Crystal	System	Method	Remark	Result
bixbyite In2O3	fluorine interstitial, in its lowest form at each charge	HSEsol	not checked against measurements	ΔV_rel (q = -1, EF = EV) 6.3 Å3; charge-state -1 relaxation volume, Fermi level pinned to the conduction band edge 0.7 Å3; sensitivity of the defect formation energy to biaxial tensile strain in the (001) plane, charge state -1, electron chemical potential at the VBM -71 meV/%; strain derivative of the defect formation energy for uniaxial stress along [110] (tensile strain positive), charge state -1, EF at the VBM, minimum over defect orientations -41 meV/%; maximum strain derivative of the defect formation energy over orientations, uniaxial tension along [110], charge state -1, Fermi level at the VBM -7 meV/%
amorphous gallium zinc oxide with an atomic Ga:Zn ratio of 1:1	O atom (bonded to 1 Ga and 2 Zn; 2.41 Å from the defect) at interstitial H (charge -1; as a hydroxyl; nearest metals Zn at 2.3 Å, Ga at 2.3 Å, Ga at 2.5 Å, Ga at 3.2 Å and Zn at 3.3 Å)	r2SCAN meta-GGA	such values missed their lab check; a learned potential made the glass; it may ionize in a larger cell; metals trap two of the electrons, and in HSE06 such forms are almost never as stable as charge +1; includes a lasting rearrangement of the glass	NQCC C_Q for ¹⁷O 5.99 MHz; quadrupolar asymmetry 0.08
HF/Si(100) at a coverage of 3.4 HF per nm² (starting from the clean p(2×2) buckled-dimer surface)	recoil ejection of SiF from the surface, kick along the outward normal to the group SiF as a whole, which has 3 Si-Si bonds to the surface and whose Si lies 1.51 Å below the highest atom, 1.18 nm² cell at 0 K, one trajectory after a recoil of 8.667 eV	r2SCAN molecular dynamics	-	vertical displacement of SiF at 8.8 fs 0.51 angstrom; vertical displacement of SiF at 19.3 fs 1.06 angstrom; vertical displacement of SiF at 29.8 fs 1.50 angstrom; vertical displacement of SiF at 44.8 fs 2.03 angstrom; vertical displacement of SiF at 61.3 fs 2.54 angstrom; vertical displacement of SiF at 79.3 fs 3.03 angstrom
PF3 adsorbed on Ru(0001)	-	RPBE//rev-vdW-DF2	the same calculation in rev-vdW-DF2 missed its lab check on binding energies	adsorption free energy in the harmonic approximation at 200 °C and 10 Pa 0.06 eV; adsorption free energy in the harmonic approximation at 300 °C and 10 Pa 0.31 eV; adsorption free energy in the harmonic approximation at 400 °C and 10 Pa 0.56 eV
atomic N adsorbed on bare cubic TaN(100), distorted	coverage 0.65 per nm²	vdW-DF2	the same calculation in r2SCAN+rVV10 missed its lab check; may be bound too weakly, as the slab may not have reached its lower form; may include a relaxation of the slab itself; the thin slab distorts; the surface is metastable, as it has a lower form; a bond of the surface opens	binding energy to the surface (negative if bound) -5.35 eV; E(adsorbate/surface) − E(surface) − ½E(N2) -0.23 eV
alpha-quartz SiO2	complex formed by substitutional arsenic on the silicon site and the oxygen vacancy, charge 0, spin 1/2, about C1 symmetry, nucleus: O with 2 Si at 1.62 to 1.63 Å, 1.63 Å from the atom with the most spin	r2SCAN on HSE06 geometries	in a test radical the isotropic part was over 25% off the all-electron value	¹⁷O hyperfine coupling (Axx + Ayy + Azz)/3 -73.3 MHz; electron–nuclear dipolar coupling constant T for ¹⁷O (A∥ = A_iso + 2T) -5.74 MHz
InGaZnO4 in the amorphous phase	Zn atom (bonded to 4 O; 2.61 Å from the defect) at interstitial H (charge -1; as H on metal; nearest metals Zn at 1.7 Å, Zn at 1.7 Å, Zn at 2.6 Å, Zn at 2.8 Å and Zn at 3.3 Å)	r2SCAN meta-GGA	such values missed their lab check; a learned potential made the glass; usually not the lowest form at this charge; includes a lasting rearrangement of the glass; the sign means little, as η is near 1	⁶⁷Zn quadrupole coupling C_Q (eQV_zz/h) -10.4 MHz; quadrupolar asymmetry 0.92
antipolar orthorhombic (Pbca) Hf0.5Zr0.5O2 with Ce on 6.25% of the cation sites	clamped to the polar phase's (001) plane at -1% biaxial strain, in its own lowest orientation, one quasi-random Hf15Zr15Ce2O64 cell	HSE06 on r2SCAN+rVV10 geometries	not checked against measurements	calculated energy gap (counting any defect levels) 4.19 eV